Simulation summary

LiBC4N4 (P-43m); time-dependent r2SCAN; energy loss at the strongest EEL peak by time-dependent density functional theory 19.5 eV